Computed values

Task: estimate the rev-vdW-DF2 result for MoO(CH3)* → MoO* + CH3* on Mo(110) (remark: this method puts whole depositions too far uphill).
Answer: reaction energy (each species adsorbed separately) 0.05 eV

Task: estimate the RPBE//rev-vdW-DF2 result for H transfer from adsorbed cyclo[C(CH3)CH2CH2CH2CH] to the Si-terminated PtSi(011) surface (indexed with b < a < c) to form adsorbed cyclo[C(CH3)CH2CH2CHCH] (remark: not checked against measurements).
Answer: reaction energy (each species adsorbed separately) -0.04 eV

Task: estimate the rev-vdW-DF2 result for the dissociation of adsorbed NH into adsorbed H and N on Rh(111) with 4.0 preadsorbed C atoms per nm² (cell cross-section 1.01 nm^2) (remark: not checked against measurements; the layer rearranges into a higher form than its reference, and a lower one may exist).
Answer: reaction energy (each species adsorbed separately) 0.34 eV

Q: What does r2SCAN+rVV10 give for the reaction SiH2(g) + Cl* → SiH2Cl* (insertion in a surface bond) at a surface Si atom on Si(001)-(2×1):Cl (periodic surface cell, 2.36 nm²) (remark: not checked against measurements; a structure isn't fully relaxed)?
A: The reaction energy (from the separated reactants to the product) is -2.90 eV.

Task: estimate the RPBE//r2SCAN+rVV10 result for the reaction C2F3O2* → CF3* + CO2 at a full inhibitor layer of CF3COOH (bound by CF3COOH → C2O2F3* + ½ H2; 6.1 per nm²) on Cu(111) (clean surface) (simulation cell cross-section 1.48 nm²) (remark: r2SCAN+rVV10 missed its lab check on layers' densities and losses; other bonds change too; the gaseous product is hardly bound there).
Answer: reaction energy (to the adsorbed products) 2.88 eV

Task: estimate the r2SCAN+rVV10//rev-vdW-DF2 result for conversion of the ring substituent C(C)(CH3) to C(C)(CH2) in adsorbed cyclo[C(C(C)(CH3))CHCC(C)CHCH], with release of H* onto Ru(10-11) (remark: not checked against measurements).
Answer: reaction energy (each species adsorbed separately) -0.06 eV

Q: What does r2SCAN+rVV10//rev-vdW-DF2 give for SiBrCl3(a) → SiBrCl2(a) + Cl(a) on the Si-terminated (111) face of TiSi2, Strukturbericht C54 (remark: not checked against measurements)?
A: The reaction energy (each species adsorbed separately) is -0.66 eV.

Task: estimate the RPBE//rev-vdW-DF2 result for the reaction Ir(acac)3* + H* → Ir(acac)2* + Hacac* on Ir(111) (Hacac: acetylacetone (enol), acac: acetylacetonate) (remark: this method puts whole depositions too far uphill).
Answer: reaction energy (each species adsorbed separately) -0.32 eV

Task: estimate the optB88-vdW//r2SCAN+rVV10 result for the reaction SiH3(NSi2H6) → SiH2(NSi2H6)* + H* on W(110) (clean surface) (simulation cell cross-section 1.13 nm²) (remark: not checked against measurements).
Answer: reaction energy (from the separated reactants to the adsorbed products) -5.75 eV

Q: What does rev-vdW-DF2 on r2SCAN+rVV10 geometries give for the reaction Si-N + H2O → Si-OH + H-N of one molecule with one Si-N bond in Hf2Si2O5N2 in the amorphous state (arithmetic mean across 3 typical bonds) (remark: the same calculation in r2SCAN+rVV10 missed its lab check on reaction energies; a learned potential made the glass; the search is unsure in glasses with a metal; many such bonds gave no path; at some sites the attacked bond doesn't fully break)?
A: The reaction energy (from the free gas and the empty glass, negative if favourable) is 0.44 eV.

Task: estimate the RPBE//rev-vdW-DF2 result for the reaction NH2* + O* → NH* + OH* on Si-terminated NiSi2(111) (remark: not checked against measurements).
Answer: reaction energy (each species adsorbed separately) 0.26 eV

Q: What does RPBE//rev-vdW-DF2 give for the dissociation of SiHI* into SiI* and H* on Si-terminated hexagonal MoSi2(10-11) (remark: not checked against measurements; the surface itself rearranges)?
A: The reaction energy (each species adsorbed separately) is -0.59 eV.

Task: estimate the RPBE//rev-vdW-DF2 result for the C2H5* ⟶ CH3* + CH2* dissociation on the mixed Ru/Si-terminated (110) facet of RuSi (CsCl type) (remark: not checked against measurements).
Answer: reaction energy (each species adsorbed separately) 1.06 eV

Task: estimate the r2SCAN on r2SCAN+rVV10 geometries result for the reaction In-O + H2O → In-OH + H-O of one molecule with one In-O bond in In2O3 in the amorphous state (for a single typical 2.19 Å bond, target In 6-fold coordinated by O, leaving O 4-fold by In at 98°, 106° and 108° to the bond) (remark: the same calculation in r2SCAN+rVV10 missed its lab check on reaction energies; a learned potential made the glass; other bonds change too; the search is unsure in glasses with a metal; the molecule falls apart with no barrier; the attacked bond doesn't fully break; counted from a lower form of the glass).
Answer: reaction energy (from the free gas and the empty glass, negative if favourable) 1.01 eV

Task: estimate the PBE0-D3(BJ) on r2SCAN+rVV10 geometries result for the reaction Zr-O + HCl → Zr-Cl + H-O of one molecule with one Zr-O bond in ZrO2 in the amorphous state (one typical bond, r = 2.02 Å, θ(Zr–O–Zr) = 107°/145° to it, nearest neighbors of attacked Zr: 7 O, of leaving O: 3 Zr) (remark: the same calculation in r2SCAN+rVV10 missed its lab check on reaction energies; a learned potential made the glass; other bonds change too; the search is unsure in glasses with a metal; the molecule falls apart with no barrier; the attacked bond doesn't fully break).
Answer: reaction energy (from the free gas and the empty glass, negative if favourable) 0.66 eV

Q: What does r2SCAN+rVV10//rev-vdW-DF2 give for CHNH2* dissociation to CHNH* + H* on Si-terminated IrSi(011) (cell axes ordered b < a < c) (remark: not checked against measurements)?
A: The reaction energy (each species adsorbed separately) is -0.45 eV.

Q: What does rev-vdW-DF2 give for the dissociation of Al(acac)I2* into Al(acac)I* and I* on Al/Sc-terminated Al3Sc(111) (acac: acetylacetonate) (remark: this method puts whole depositions too far uphill)?
A: The reaction energy (each species adsorbed separately) is -0.05 eV.

Task: estimate the RPBE//r2SCAN+rVV10 result for the reaction Hacac → acac* + H* (by O-H scission; Hacac = acetylacetone (enol)) on Co(0001) (clean surface) (simulation cell cross-section 0.84 nm²) (remark: not checked against measurements).
Answer: reaction energy (from the separated reactants to the adsorbed products) 0.54 eV

Q: What does optB88-vdW//rev-vdW-DF2 give for cyclo[CH(SiI2)CHCHCHCH]* -> (Cp)* + SiI2* on Co/Si-terminated CoSi(100) (remark: not checked against measurements; a bond is so stretched that an adsorbate may be little more than its pieces)?
A: The reaction energy (each species adsorbed separately) is 0.00 eV.

Task: estimate the r2SCAN on r2SCAN+rVV10 geometries result for the reaction Al-O + H2O → Al-OH + H-O of one molecule with one Al-O bond in amorphous Al2O3 (at one 1.72 Å bond picked for a low transition state, with the attacked Al bonded to 4 O, and the leaving O to 3 Al at angles of 127° and 148° to the bond) (remark: the same calculation in r2SCAN+rVV10 missed its lab check on reaction energies; a learned potential made the glass; other bonds change too; the search is unsure in glasses with a metal; the attacked bond doesn't fully break; includes a lasting rearrangement of the glass).
Answer: reaction energy (from the free gas and the empty glass, negative if favourable) -0.78 eV

Q: What does r2SCAN+rVV10//rev-vdW-DF2 give for the reaction cyclo[CH(SiCl)CHCHCHCH]* → cyclo[CH(Si)CHCHCHCH]* + Cl* on Ni/Si-terminated NiSi(010) (axes b < a < c) (remark: not checked against measurements)?
A: The reaction energy (each species adsorbed separately) is 0.50 eV.

Q: What does r2SCAN+rVV10 give for the reaction O-H* + Ru(EtCp)2 → O-Ru(EtCp)* + EtCpH (Ru(EtCp)2 = bis(ethylcyclopentadienyl)ruthenium) at a full inhibitor layer of aniline (bound by aniline + OH* → C6H6N* + H2O; 3.9 per nm²), less one molecule per cell, on amorphous Ta2O5 with 4.7×10¹⁴ OH/cm² (simulation cell cross-section 1.27 nm²) (remark: not checked against measurements; one patch of a glass that a learned potential made; the slab has a lower form)?
A: The reaction energy (from the separated reactants to the adsorbed products) is 0.26 eV and the reaction energy (from the separated reactants to the separated products) is 2.13 eV.

Q: What does optB88-vdW//rev-vdW-DF2 give for CHC* → C2* + H* on the Si-terminated Mo5Si3(110) surface (remark: not checked against measurements)?
A: The reaction energy (each species adsorbed separately) is 0.92 eV.

Q: What does r2SCAN+rVV10//rev-vdW-DF2 give for the reaction SiO* → O* + Si* on Si-terminated Mo3Si(110) (remark: not checked against measurements)?
A: The reaction energy (each species adsorbed separately) is 0.24 eV.

Q: What does r2SCAN+rVV10 give for the reaction B-N + H2O → B-OH + H-N of one molecule with one B-N bond in SiBCN (amorphous, 8 at% H, model formula Si28B24N54C8H10) (arithmetic mean across 3 typical bonds) (remark: this method missed its lab check on reaction energies; the glass is a bond-switching model; this glass's gap and easiest reactions may be those of defects; many such bonds gave no path; at some sites the attacked bond doesn't fully break)?
A: The reaction energy (from the free gas and the empty glass, negative if favourable) is -0.39 eV.

Q: What does r2SCAN+rVV10//rev-vdW-DF2 give for the dissociation step *Ti(NH2)Br3 → *TiBr3 + *NH2 on the (100) facet of TiN terminated by both N and Ti (remark: this method puts whole depositions too far uphill)?
A: The reaction energy (each species adsorbed separately) is 1.57 eV.

Q: What does optB88-vdW//rev-vdW-DF2 give for the reaction CH3CH(CH2)CH2* → CH3C(CH2)CH2* + H* on Al/Ir-terminated IrAl(110) (remark: not checked against measurements)?
A: The reaction energy (each species adsorbed separately) is -0.51 eV.

Task: estimate the RPBE//r2SCAN+rVV10 result for the reaction MoO2Cl2 → MoOCl2* + O* on bare cubic TaN(100), distorted (simulation cell cross-section 1.54 nm²) (remark: not checked against measurements; a structure isn't fully relaxed; its electronic state is in doubt; other bonds change too; the ideal slab's distortion is peculiar to this cell; the product is barely a minimum).
Answer: reaction energy (from the separated reactants to the adsorbed products) -3.03 eV

Q: What does r2SCAN+rVV10 give for the reaction NH2* + BuSH → SBu* + NH3 (BuSH = butanethiol) on NH2-functionalized α-cristobalite SiO2(101) (4.9 groups nm⁻²) (simulation cell cross-section 1.63 nm²) (remark: not checked against measurements; the gaseous product is hardly bound there; the slab has a lower form; the surface is metastable, as it has a lower form)?
A: The reaction energy (from the separated reactants to the adsorbed products) is 0.04 eV.

Task: estimate the RPBE//rev-vdW-DF2 result for the reaction Al(CH3CH(CH2)CH3)2(CH2CHCH2)* → Al(CH3CH(CH2)CH3)2* + CH2CHCH2* on Al/Co-terminated CoAl(110) (remark: this method puts whole depositions too far uphill; a bond is so stretched that an adsorbate may be little more than its pieces; the program warned about an electronic state).
Answer: reaction energy (each species adsorbed separately) -0.18 eV

Q: What does r2SCAN+rVV10 give for the reaction O-H* + Hf(MeCp)2Me(OMe) → O-Hf(MeCp)2Me* + MeOH (Hf(MeCp)2Me(OMe) = methoxo(methyl)bis(methylcyclopentadienyl)hafnium) at a full inhibitor layer of butylphosphonic acid (bound by BuPO3H2 + OH* → PC4H10O3* + H2O; 3.3 per nm²) on amorphous HfO2 with 6.7×10¹⁴ OH/cm² (simulation cell cross-section 1.19 nm²) (remark: not checked against measurements; a spectator ligand has slipped on or left its metal; one patch of a glass that a learned potential made)?
A: The reaction energy (from the separated reactants to the adsorbed products) is 2.22 eV and the reaction energy (from the separated reactants to the separated products) is 1.87 eV.

Q: What does r2SCAN+rVV10 give for the reaction Br* + H* → HBr(g) (recombinative desorption) at two bonded surface atoms (Ge-Br and Ge-H) on otherwise H-passivated Si(110) surface (periodic surface cell, 1.25 nm²) (remark: not checked against measurements)?
A: The reaction energy (to the separated products) is 2.37 eV, the reaction energy (to the adsorbed products, before desorption) is 2.02 eV and the desorption energy of the gaseous product is 0.34 eV.